Simulation summary

Ca$_2$Pd$_3$O$_8$ [C2/m] was studied in DD-r²SCANH with spin-orbit coupling, where its theoretical E$_g$ equals 2.9 eV.
the (100) orthorhombic In$_2$Mo$_3$O$_{12}$ surface was studied in r2SCAN, where its surface formation energy equals 0.4 J m-2.
Within HSE06, Ba$_3$Lu$_4$O$_9$ [R3] (remark: without LO-TO splitting) is found to have an ω$_{max}$(Γ) of 678 1/cm.
Within Boltzmann equation in r²SCAN+U, with Sn's mass set to 47.9, Ni4SnGeO8 [Immm] (temperature: 300, mass of: Sn, mass: 47.9) is found to have a mean relative phonon linewidth at 300 K (BTE, r2SCAN+U, one element's mass changed) of 2.05 %, a coherence fraction κ$_C$/κ$_L$ at 300 K (r2SCAN+U, BTE, one element's mass changed) of 4.37 %, a τ$_{4ph}$⁻¹/τ$_{tot}$⁻¹ of heat-carrying modes (300 K, BTE, r²SCAN+U, modified mass for one element) of 3.8 % and a Λ$_{50}$ at 300 K (phonon BTE, r2SCAN+U, mass of one element changed) of 36.5 nm.
Within PBEsol, the (112) surface of SrPd2As2 [I4/mmm] is found to have a surface formation energy of 0.8 J m-2.
BaGaAlO$_4$ [C2] was studied in a calculation of effective masses (r²SCAN on HSE06's structure, without spin-orbit coupling), where its conduction-band density of states effective mass equals 0.43 m0, its density of states effective mass of holes m$_{dh}$ equals 4.54 m0, its average hole effective mass equals 3.94 m0, its closest approach in energy of the next band to the lowest conduction band in the vicinity of the CBM equals 1.89 eV, its electron effective mass in the lightest direction equals 0.41 m0 and its electron effective mass in the heaviest direction equals 0.48 m0.
Within RPBE, CoHf$_2$N$_2$ [I4/mmm] (compare: mixture) is found to have a volume V from the Hammer–Hansen–Nørskov functional (RPBE) of 12.05 A^3/atom, an energy of formation E$_f$ at the RPBE level of -1.212 eV/atom and a largest atomic magnetic moment calculated with the RPBE functional of 0.77 Bohr magnetons.
Within Meep, on r²SCAN, Cu3Au-type Ni$_3$Pt is found to have a wire-grid PER at 365 nm of 24.3 dB and a transmission of the wire grid at 365 nm of 70 %.
Within HSE06, harmonic, CuCr2O4 [I41/amd] is found to have a harmonic ZPVE at the HSE06 level of 74.4 meV/atom, a lowest phonon frequency at cell-doubling wavevectors (HSE06, negative if imaginary) of 66 1/cm, a highest HSE06 phonon frequency of 697 1/cm, a HSE06 rms displacement of O along one axis at 0 K of 0.0492 Å, an O mean force constant ⟨F⟩ from HSE06 of 243 N/m and a HSE06 rms displacement of O along one axis at 298 K of 0.065 Å.
the (001) Ra$_3$TiTa$_4$O$_{15}$ surface [Pc] was studied in r2SCAN (remark: may be polar), where its surface formation energy equals 0.9 J m-2.
Within r2SCAN, Zr$_3$Te$_2$ [I4/mmm] is found to have a crystal density of 6.61 g/cm³, a decomposition energy (negative if stable) of 30 meV/atom, a cohesive energy of the solid of 5.16 eV/atom and a D(E$_F$) of 0.37 per eV per atom.
Within r2SCAN, the (10-17) Li$_2$ZrTeO$_6$ surface [R3] is found to have a surface formation energy of 1.5 J m-2.
SbSiTe3 [R-3] (carriers: electrons, per-atom: 0.05) was studied in PBEsol, where its superconducting transition temperature at a doping of 0.05 electrons per atom equals 6.1 K, its superconducting critical temperature T$_c$ at an electron doping of 0.05 per atom (anisotropic theory) equals 6.2 K, its λ$_{ep}$ (electron-doped, 0.05 e⁻/atom) equals 1.25 and its logarithmic average phonon frequency ω$_{log}$ at a doping of 0.05 electrons per atom equals 5.2 meV.
Cd2O(OH)2 [P-3m1] was studied in r²SCAN+D4, where its cell volume per atom equals 11 A^3/atom.
Within r2SCAN, Co$_7$Pt [Fm-3m] is found to have a cell volume per atom of 12 A^3/atom.
La2SnSe [R-3m] (temperature: 300) was studied in Boltzmann equation in r²SCAN, where its average phonon linewidth-to-frequency ratio at 300 K from the Boltzmann transport equation with r2SCAN equals 0.73 % and its Wigner coherence term as a fraction of the total lattice thermal conductivity at 300 K (r2SCAN, Boltzmann transport) equals 0.94 %.